Computed values

According to r²SCAN+rVV10, the band of the bend of NH bonded to two Si (one mode per cell) at the reacting site after the step N-H* + SiMe3(NMe2) → N-SiMe3* + HNMe2 on β-Si3N4(10-10) with 4.5 NH2 and 4.5 NH per nm² (1.3 nm² cell) (remark: such values missed their lab check in r2SCAN+rVV10; the product may have lower forms) has a ν̃_harm of 1284 cm^-1. According to RPBE, N on S's site next to a vacancy of W in 2H-WS2 in P63/mmc (2H polytype, at the measured lattice, charge 0, Cs symmetry, local vibrational mode: the highest of 2) has a ν_harm of 653 cm^-1. According to DFT-PBEsol, the band of the O-H stretch of weakly hydrogen-bonded OH bonded to Si (one mode per cell) at the reacting site after the step O-Ru(C5H5)(CO)2* + H2O → O-Ru(OH)(CO)2* + CpH (earlier: RuCpEt(CO)2 binds at O-H and loses Et as C2H6) on α-cristobalite SiO2(101) with a single-silanol density of 4.9 nm⁻² (cell area 1.6 nm²) (remark: such values missed their lab check in r2SCAN+rVV10; the product may have lower forms) has a ν̃_harm of 3538 cm^-1. At the rev-vdW-DF2 level, the band of the bend of OH bonded to Hf and Si (mixed with the rock of CH3 bonded to N; the lower in wavenumber of 2 such; one mode per cell) at the reacting site after the step O-H* + Hf(NMe2)4 → O-Hf(NMe2)3* + HNMe2 on OH-terminated 4H-SiC(0001) (one OH per surface Si atom) (cell area 1.0 nm²) (remark: an idealized termination; the product may have lower forms) shows a ν̃_harm of 1072 cm^-1. At the DFT (r2SCAN) level, a native nitrogen interstitial next to manganese replacing gallium (N_i–Mn_Ga) in wurtzite gallium nitride in P6_3mc (charge -1, Cs symmetry, local vibrational mode: the 2nd highest of 3) (remark: may lie within the host's longitudinal optical band) shows a ν_harm of 786 cm^-1, a ν̃_harm (¹⁴N → ¹⁵N at the defect's N) of 776 cm^-1 and a harmonic LVM frequency (¹⁵N instead of ¹⁴N on one atom 1.43 Å away from the defect nitrogen) of 776 cm^-1. According to r²SCAN+rVV10, the band of the bend of CH bonded to two C and Ru (the 6th highest in wavenumber of 7 such; 3 modes per cell) at the reacting site after the step C5H5* → C5H4* + H* (earlier: Cp is adsorbed alone) on bare Ru(0001) (1.0 nm² cell) (remark: such values missed their lab check in r2SCAN+rVV10; the product may have lower forms) has a harmonic band position averaged over modes with intensities as weights of 757 cm^-1 and an ω_harm (D in place of H) of 625 cm^-1. At the DFT-PBEsol level, the band of the bend of CH bonded to two C and Ru (mixed with the C-C stretch of CH bonded to two C and Ru; the 2nd highest in wavenumber of 5 such; 2 modes per cell) at the reacting site after the step Si-H* + Ru(EtCp)(dmpd) → Si-Ru(EtCp)* + Hdmpd (dmpd = 2,4-dimethylpentadienyl) on H/Si(100)-(2×1) at 1 ML coverage (one H on each dimerized Si) (cell area 1.2 nm²) (remark: the product may have lower forms) shows a harmonic band position averaged over modes with intensities as weights of 1183 cm^-1. At the r²SCAN+rVV10 level, a gain peak (mostly the O-H stretch of hydrogen-bonded OH bonded to two Al; the higher in wavenumber of 2 such) in the infrared difference spectrum (after less before, reacting groups only, field normal to the surface, 20 cm-1 line width) of the step O-SiMe3* + AlMe3 → O-AlMe2* + SiMe4 (earlier: SiMe3(NMe2) binds at O-H and loses NMe2 as HNMe2) on hydroxylated α-Al2O3(0001), with 15.3 bridging OH per nm² (1.4 nm² cell) (remark: such values missed their lab check in r2SCAN+rVV10; the product may have lower forms) shows a ν̃_harm of 3834 cm^-1. At the r²SCAN+rVV10 level, the band of the scissor of CH2 bonded to C and N (mixed with the antisymmetric deformation of CH3 bonded to C; 2 modes per cell) at the reacting site after the step Si-H* + Hf(NEtMe)4 → Si-Hf(NEtMe)3* + HNEtMe on H:Si0.5Ge0.5(100)-2×1 with both atoms of every dimer singly H-terminated (cell area 1.2 nm²) (remark: one random arrangement of the alloy; the product may have lower forms) shows a harmonic band position averaged over modes with intensities as weights of 1457 cm^-1 and an ω_harm (D in place of H) of 1054 cm^-1. According to rev-vdW-DF2, the band of the Si-O stretch of O bonded to three Mg and Si (mixed with the symmetric Mg-O stretch of O bonded to three Mg and Si; one mode per cell) at the reacting site after the step O-H* + SiMe3(NMe2) → O-SiMe3* + HNMe2 on hydroxylated MgO(111) with 13.1 bridging OH groups per nm² (cell area 0.9 nm²) (remark: such values missed their lab check in r2SCAN+rVV10; the product may have lower forms) has a ν̃_harm of 938 cm^-1. At the r²SCAN+rVV10 level, the band of the umbrella of CH3 bonded to N (2 modes per cell) at the reacting site after the step SiMe3(NMe2) → SiMe3* + NMe2* on bare Al(111) (1.1 nm² cell) (remark: such values missed their lab check in r2SCAN+rVV10; the product may have lower forms) shows a harmonic band position averaged over modes with intensities as weights of 1438 cm^-1 and an ω_harm (D in place of H) of 1098 cm^-1. According to DFT (r2SCAN), nitrogen replacing oxygen next to magnesium replacing scandium (N_O–Mg_Sc) in cubic scandium oxide (charge 0, C1 symmetry, local vibrational mode: the only one) (remark: its lab check passed, but had no case like this) has a ν_harm of 760 cm^-1, a ν̃_harm (¹⁴N → ¹⁵N at the defect's N) of 746 cm^-1 and a harmonic wavenumber after ¹⁶O → ¹⁸O isotopic substitution of one oxygen atom 1.56 Å from the defect's nitrogen of 750 cm^-1.